Al in Fm3̄m, rhodium diffusing by the vacancy mechanism, Al-site substitutional–vacancy pair, vacancy also on the Al site by r2SCAN (remark: not checked against measurements) → 3D migration barrier 1.55 eV, E_saddle,max (solute hops) − E_min (solute–vacancy pair) 1.55 eV, binding energy of the solute–vacancy pair (positive values mean binding) 0.02 eV
6-atom Sn cluster on the bare RuO₂(110) surface, no chemical reaction with the support by RPBE (remark: the same calculation in r2SCAN+rVV10 missed its lab check; a larger cell may hold a lower, longer shape; the slab's magnetism may be an artefact; the flat form isn't level) → heaped or upright minus flat-lying energy difference 0.71 eV